Computed values

At the a hydrogen-like model (on r2SCAN+rVV10's band mass) level, interstitial Ga in In3GaSb4 in P-43m (remark: a hydrogen-like estimate) shows a defect's donor level, below the conduction-band bottom of 0.00 eV and a defect's deepest level, from the nearer band edge of 0.00 eV. According to r2SCAN+rVV10, against HSE06's band edges, a Cl substitutional on Se (Cl_{Se}) in SiSeS in No. 14 has a defect's donor level, below the conduction-band bottom of 1.73 eV, a defect's acceptor level, above the valence-band top of 1.97 eV and a defect's deepest level, from the nearer band edge of 1.73 eV. According to r2SCAN, against HSE06's band edges, a Se interstitial (Se_{i}) in bixbyite indium(III) oxide has a defect's donor level, below the conduction-band bottom of 0.05 eV and a defect's deepest level, from the nearer band edge of 1.25 eV. According to r2SCAN, against HSE06's band edges, a H interstitial (H_{i}) in strontium orthoborate (Sr3(BO3)2) in No. 58 has a defect's donor level, below the conduction-band bottom of 2.13 eV, a defect's acceptor level, above the valence-band top of 3.18 eV, a defect's deepest level, from the nearer band edge of 2.13 eV and a formation energy of interstitial H⁺ at the valence-band top, from H2 gas of -1.29 eV. At the r2SCAN, against HSE06's band edges level, interstitial Cu in MgHgZn2S4 in I-42m shows a defect's donor level, below the conduction-band bottom of 0.37 eV and a defect's deepest level, from the nearer band edge of 0.37 eV. According to r2SCAN, against HSE06's band edges, a Ni substitutional on Si (Ni_{Si}) in 3C-silicon carbide has a defect's donor level, below the conduction-band bottom of 1.32 eV and a defect's deepest level, from the nearer band edge of 0.91 eV. At the r2SCAN, against HSE06's band edges level, a Fe substitutional on Al (Fe_{Al}) in wurtzite aluminum nitride shows a defect's donor level, below the conduction-band bottom of 4.61 eV, a defect's acceptor level, above the valence-band top of 3.75 eV and a defect's deepest level, from the nearer band edge of 1.85 eV. According to a hydrogen-like model (on r2SCAN+rVV10's band mass), a Na interstitial (Na_{i}) in Ga2BiP in No. 122 (remark: a hydrogen-like estimate) has a defect's donor level, below the conduction-band bottom of 0.00 eV and a defect's deepest level, from the nearer band edge of 0.00 eV. At the r2SCAN, against HSE06's band edges level, a K interstitial (K_{i}) in ordered Mg0.5Hg0.5SiP2 in No. 82 shows a defect's donor level, below the conduction-band bottom of 0.14 eV, a defect's acceptor level, above the valence-band top of 2.06 eV and a defect's deepest level, from the nearer band edge of 0.14 eV. At the r2SCAN, against HSE06's band edges level, a Pt substitutional on Hf (Pt_{Hf}) in Hf2(CN2)N2 in No. 164 shows a defect's donor level, below the conduction-band bottom of 2.72 eV, a defect's acceptor level, above the valence-band top of 1.55 eV, a defect's deepest level, from the nearer band edge of 1.55 eV, a peak of the defect's emission of 0.47 eV and a defect's classical barrier to capture of 0.04 eV. At the r2SCAN+rVV10, against HSE06's band edges level, a Sb substitutional on Se (Sb_{Se}) in ordered GeSe0.5S0.5 in No. 26 shows a defect's donor level, below the conduction-band bottom of 1.34 eV, a defect's acceptor level, above the valence-band top of 0.21 eV and a defect's deepest level, from the nearer band edge of 0.21 eV. At the r2SCAN, against HSE06's band edges level, a H interstitial (H_{i}) in Li3PaSe4 in No. 13 shows a defect's donor level, below the conduction-band bottom of 0.87 eV, a defect's deepest level, from the nearer band edge of 0.87 eV, a defect's acceptor level, above the valence-band top of 1.38 eV and a formation energy of interstitial H⁺ at the valence-band top of 0.15 eV.